Computed values

When monoclinic IrRh₂Te₆ (space group C2/m) is calculated with r2SCAN meta-GGA, the maximum ρλ over the transport axes is 190 ×10⁻¹⁶ Ω m². When orthorhombic AlNi₅P₂ (space group Immm) is calculated with r2SCAN meta-GGA, the R(450 nm) is 43 %, the R(550 nm) is 53 %, the R(633 nm) is 58 % and the R(650 nm) is 60 %. We ran r2SCAN meta-GGA on tetragonal Au₃In₄MgSr₂ (space group P4̄m2) and found that its mean Bader charge on strontium atoms is 1.42 e, its mean Bader charge on magnesium atoms is 1.43 e, its mean Bader charge on gold atoms is -1.28 e and its mean Bader charge on indium atoms is -0.10 e. We ran r2SCAN+rVV10 on monoclinic NpRb₂Te₄Y (space group P2/m) and found that its number of 5s electrons per tellurium atom in filled states is 1.7, its occupied Te 5s band center relative to the valence band maximum is -10.43 eV, its number of 5p electrons per tellurium atom in filled states is 4.8 and its occupied Te 5p band center relative to the valence band maximum is -2.08 eV. We ran r2SCAN meta-GGA on hexagonal Al₃CePd₂ (space group P6/mmm) and found that its ε2^inter(3 eV) is 13 and its ε2^inter(5 eV) is 7.5. We ran r2SCAN meta-GGA on K2Dy(CO3)(PO4) (space group P21/m) and found that its mean atomic volume is 17 Å3/atom. We ran r2SCAN meta-GGA on Ag2RuF6 (space group P4/mnc) and found that its nearest-neighbour Ru–F distance is 1.88 angstrom and its nearest-neighbour Ag–F distance is 2.42 angstrom. We ran r2SCAN meta-GGA on orthorhombic BeCsF₃ (space group Pnma) and found that its Cs-site Vzz is 8.32 ×10²¹ V/m², its ηQ(Cs) is 0.50, its Cs NQCC (absolute value) is 0.690 MHz, its position of the highest-frequency peak in the cesium NQR spectrum is 0.144 MHz, its Be-site Vzz is -0.36 ×10²¹ V/m² and its ηQ(Be) is 0.65. When rhombohedral SbScSe₃ (space group R3m) is calculated with r2SCAN+rVV10, the bulk modulus B0 is 38 GPa. When Y4GeSb2Te (space group P2/m) is calculated with r2SCAN+rVV10, the number of 5s electrons per antimony atom in filled states is 1.5, the EF-referenced center of mass of the occupied Sb 5s partial DOS is -9.18 eV, the number of 5p electrons per antimony atom in filled states is 3.9, the EF-referenced center of mass of the occupied Sb 5p partial DOS is -2.26 eV, the number of 5s electrons per tellurium atom in filled states is 1.6 and the EF-referenced center of mass of the occupied Te 5s partial DOS is -12.22 eV. When monoclinic AlSb₂Sr (space group C2/c) is calculated with r2SCAN+rVV10 shifted to the HSE06 gap, the RI (long-wavelength limit) is 3.43, the optical dielectric constant is 11.8, the n(589 nm) is 4.15, the birefringence in the long-wavelength limit is 0.597, the birefringence (λ = 589 nm) is 0.848 and the energy at which direct absorption first reaches 1 per micrometre is 1.05 eV. We ran r2SCAN meta-GGA on orthorhombic Mo₆Ta₅W (space group Immm) and found that its shear modulus is 95.1 GPa, its Young modulus is 253 GPa, its Poisson's ratio σ is 0.33, its calculated density is 14 g/cm³, its hydrostatic bulk modulus is 252 GPa and its universal anisotropic index is 0.37.